DFT results

When SiBCP in R3m is calculated with TASK, the calculated smallest vertical gap minus fundamental gap at the TASK level is 2.01 eV.
We ran TASK on AsGaO6Sn in P312 and found that its calculated smallest vertical gap minus fundamental gap at the TASK level is 0.05 eV.